Simulation summary

* ScBi2 (I4/mmm): r²SCAN+rVV10 N(EF) with SOC 0.40 per eV per atom
* Cu2CeCl6 (R3): DFT-HSE06 theoretical 1L band gap 1.73 eV
* pseudowollastonite-type SrGeO3 (C2/c), (10-1) facet, terminated by O over Sr, from the bulk band edges: DFT-r2SCAN electron affinity χ 3.1 eV
* zinc-blende AlAs (F-43m), Al-vacancy-assisted migration of Al-site Sn, charge state -2: DFT-HSE06 3D migration barrier 1.96 eV, energy of the highest-lying transition state in which the impurity atom moves 1.83 eV